Simulation summary

## the reaction Co(tmeda)Cl2* → Co(CH3N(CH2)CH2CH2N(CH3)CH3)Cl2* + H* on Al/Co-terminated CoAl(110), tmeda: tetramethylethylenediamine
harmonic transition-state theory on optB88-vdW//rev-vdW-DF2 results
remark: the same calculation in rev-vdW-DF2 missed its lab check on barriers
log10(k_1/s⁻¹), forward step, T = 200 °C: 4.6
log10(k_1/s⁻¹), forward step, T = 300 °C: 5.8
log10(k_1/s⁻¹), forward step, T = 400 °C: 6.6
log10 k_b (s⁻¹ per site, unit coverages) at 300 °C: 1.4
log10 γ at 300 °C, γ = reaction probability per gas-surface collision: 0.0

## CH₃CH(ads) → CH₃(ads) + CH(ads) on RuAl(100) with Al termination
harmonic transition-state theory on optB88-vdW//rev-vdW-DF2 results
remark: the same calculation in rev-vdW-DF2 missed its lab check on barriers
log10(k_1/s⁻¹), forward step, T = 200 °C: -3.1
log10(k_1/s⁻¹), forward step, T = 300 °C: -0.3
log10(k_1/s⁻¹), forward step, T = 400 °C: 1.8
log10 k_b (s⁻¹ per site, unit coverages) at 300 °C: -1.0

## the reaction CCC* → C2* + C* on Si-terminated Mo5Si3(110)
harmonic transition-state theory on optB88-vdW//rev-vdW-DF2 results
remark: the same calculation in rev-vdW-DF2 missed its lab check on barriers; the saddle has no imaginary mode on a rigid slab
log10(k_1/s⁻¹), forward step, T = 200 °C: -6.1
log10(k_1/s⁻¹), forward step, T = 300 °C: -2.8
log10(k_1/s⁻¹), forward step, T = 400 °C: -0.5
log10 k_b (s⁻¹ per site, unit coverages) at 300 °C: 8.2

## CH₂NH* → CH₂N* + H* on the Al-terminated Al₃Ti(110) surface
harmonic transition-state theory on RPBE//rev-vdW-DF2 results
log10(k_1/s⁻¹), forward step, T = 200 °C: 6.1
log10(k_1/s⁻¹), forward step, T = 300 °C: 7.3
log10(k_1/s⁻¹), forward step, T = 400 °C: 8.2
log10 k_b (s⁻¹ per site, unit coverages) at 300 °C: 3.8
log10 γ at 300 °C, γ = reaction probability per gas-surface collision: -3.8

## breakdown of CH₃C(CH₃)NCCH already adsorbed on Co/Si-terminated CoSi(100) into CH₃C(CH₃)N* and CHC*
harmonic transition-state theory on rev-vdW-DF2 results
remark: this method missed its lab check on barriers; the barrier may be too low, as DFT didn't follow the whole path
log10(k_1/s⁻¹), forward step, T = 200 °C: 5.5
log10(k_1/s⁻¹), forward step, T = 300 °C: 6.7
log10(k_1/s⁻¹), forward step, T = 400 °C: 7.6
log10 k_b (s⁻¹ per site, unit coverages) at 300 °C: 2.7
log10 γ at 300 °C, γ = reaction probability per gas-surface collision: 0.0

## the reaction N2O* → NO* + N* on Ru(0001)
harmonic transition-state theory on rev-vdW-DF2 results
remark: this method missed its lab check on barriers
log10(k_1/s⁻¹), forward step, T = 200 °C: 12.2
log10(k_1/s⁻¹), forward step, T = 300 °C: 12.3
log10(k_1/s⁻¹), forward step, T = 400 °C: 12.4
log10 k_b (s⁻¹ per site, unit coverages) at 300 °C: -6.7
log10 γ at 300 °C, γ = reaction probability per gas-surface collision: 0.0

## decomposition of chemisorbed or physisorbed CH₃NCH₂ to surface-bound CH₃NCH and H on Al/Rh-terminated RhAl(110)
harmonic transition-state theory on r2SCAN+rVV10//rev-vdW-DF2 results
remark: the same calculation in rev-vdW-DF2 missed its lab check on barriers
log10(k_1/s⁻¹), forward step, T = 200 °C: 12.7
log10(k_1/s⁻¹), forward step, T = 300 °C: 12.8
log10(k_1/s⁻¹), forward step, T = 400 °C: 12.9
log10 k_b (s⁻¹ per site, unit coverages) at 300 °C: 7.2
log10 γ at 300 °C, γ = reaction probability per gas-surface collision: 0.0

## NH₃* + I* → NH₂* + HI* on the Mo/N-terminated β-Mo₂N(001) surface
harmonic transition-state theory on optB88-vdW//rev-vdW-DF2 results
remark: the same calculation in rev-vdW-DF2 missed its lab check on barriers; the program warned about an electronic state
log10 of the forward rate constant in s⁻¹ at 200 °C, per site at unit coverages: -10.9
log10 of the forward rate constant in s⁻¹ at 300 °C, per site at unit coverages: -6.8
log10 of the forward rate constant in s⁻¹ at 400 °C, per site at unit coverages: -3.9

## the reaction SiI2CH2CHCH2* → SiICH2CHCH2* + I* on Si-terminated IrSi(011) (axes b < a < c)
harmonic transition-state theory on RPBE//rev-vdW-DF2 results
remark: the saddle has no imaginary mode on a rigid slab
log10(k_1/s⁻¹), forward step, T = 200 °C: 10.9
log10(k_1/s⁻¹), forward step, T = 300 °C: 11.1
log10(k_1/s⁻¹), forward step, T = 400 °C: 11.3
log10 k_b (s⁻¹ per site, unit coverages) at 300 °C: 6.2

## MoO₂(C₂H₄)I* fragmentation step giving MoO₂I* + C₂H₄* on an Mo(110) slab
harmonic transition-state theory on RPBE//rev-vdW-DF2 results
log10(k_1/s⁻¹), forward step, T = 200 °C: 6.7
log10(k_1/s⁻¹), forward step, T = 300 °C: 7.8
log10(k_1/s⁻¹), forward step, T = 400 °C: 8.6

## elementary step P2_ads → 2 P_ads at the Si-terminated NbSi₂(101̄2) surface
harmonic transition-state theory on r2SCAN+rVV10//rev-vdW-DF2 results
remark: the same calculation in rev-vdW-DF2 missed its lab check on barriers; the surface itself rearranges
log10(k_1/s⁻¹), forward step, T = 200 °C: 3.8
log10(k_1/s⁻¹), forward step, T = 300 °C: 5.4
log10(k_1/s⁻¹), forward step, T = 400 °C: 6.5

## the reaction SiF(CH3)3* → Si(CH3)3* + F* on W(110)
harmonic transition-state theory on optB88-vdW//rev-vdW-DF2 results
remark: the same calculation in rev-vdW-DF2 missed its lab check on barriers
log10(k_1/s⁻¹), forward step, T = 200 °C: 3.7
log10(k_1/s⁻¹), forward step, T = 300 °C: 5.1
log10(k_1/s⁻¹), forward step, T = 400 °C: 6.0
log10 k_b (s⁻¹ per site, unit coverages) at 300 °C: 3.7
log10 γ at 300 °C, γ = reaction probability per gas-surface collision: -5.7